DFT results

Within DFT-PBEsol, the Ru-decorated Σ9 (221)[11̄0] symmetric tilt grain boundary in fcc Ir (segregant areal density 1.13 nm^-2) (remark: the same calculation in r2SCAN missed its lab check) is found to have a minimum segregation energy over all sites, relative to the most stable bulk Ir site (negative if bound) of -0.05 eV.